## K2LaNpO6 (Fm-3m)
r2SCAN meta-GGA results
enthalpy of formation: -2.82 eV/atom

## Cr2MnCoP2 (Pmc2_1)
r2SCAN meta-GGA results
enthalpy of formation: -0.54 eV/atom

## LaRhSb (Pnma)
r2SCAN+rVV10 results
enthalpy of formation: -1.10 eV/atom

## MnPt(CN)2 (Cmcm)
r2SCAN meta-GGA results
enthalpy of formation: 0.04 eV/atom